First-principles data

At the AM05 level, Ta substituting for Fe (TaFe) (12-fold site) in Fe$_{3}$Al$_{2}$Si$_{3}$ (P$\bar{1}$, #2) (on 1 of 12 sublattice sites) shows a net spin moment of the cell of 0.999 μB and a largest spin moment on one atom of 0.435 μB.

At the HSE level, an AlSnO$_{3}$(11$\bar{2}$0) slab (P$\bar{3}$1m, #162) (film thickness 7.5 Å) (remark: doubtful: a missing or small moment may come from starting with too little spin, or none) shows a work function of 3.8 eV.

According to PBEsol+DMFT, CoCuAgAl$_{2}$ (Cmcm, #63) has a largest lasting moment of a d shell in the paramagnet of 1.573 μB, a largest instantaneous moment of a d shell of 1.828 μB and a mass enhancement of the quasiparticles of 6.578.

According to r²SCAN, Zr$_{6}$PdTe$_{2}$ (P$\bar{6}$2m, #189) has a volume of 22 Å³ per atom.

According to LAK, FePt$_{2}$Ni (P4/mmm, #123) has a density of states within about 0.4 eV of the Fermi level of 0.573 states/eV per atom, a spin polarisation near the Fermi level of -57.42 % and a largest spin moment on one atom of 3.519 μB.

According to SOGGA11, Ti$_{2}$NbCo$_{6}$Pt$_{3}$ (Pm, #6) has a density of states within about 0.4 eV of the Fermi level of 0.957 states/eV per atom.

According to r2SCAN+D3(BJ)-ATM, a neutral vacancy on the Te sublattice (VTe) in yttrium oxytelluride (I4/mmm, #139) (25-atom host supercell) has a calculated widest gap near the Fermi level of 2.035 eV and a calculated gap between filled and empty levels of 0.095 eV.

According to r²SCAN, Zn substituting for In (next to 4 As) in In2PAs (Pmn21) (1 in 16) (remark: doubtful) has a substitution energy of 0.7 eV.

According to GGA-PBEsol, Hg substituting for Au (HgAu) (14-fold site) in Mg$_{2}$Au$_{3}$Ag$_{3}$ (Immm, #71) (on 1 of 12 sublattice sites) has a density of states within about 0.4 eV of the Fermi level of 0.289 states/eV per atom.

According to rVV10, a neutral S antisite on the Mo site (S$_{Mo}$) (next to 4 S and 2 Se) in MoVS$_{2}$Se$_{2}$ (Pm, #6) (24-atom supercell, referenced to the pure elements) has a defect formation energy of 5.1 eV.

According to EAM (force field), Co$_{4}$Pd$_{3}$Pt$_{3}$Ni$_{2}$ (P1, #1) has a bulk modulus of 211 GPa.

According to BEEF-vdW, CoNiPtSi3 (Pm) has a density of states within about 0.4 eV of the Fermi level of 0.278 states/eV per atom and an energy of mixing from CoNi2Si3 and CoPt2Si3 in the P21/m structure of 9.487 meV/atom.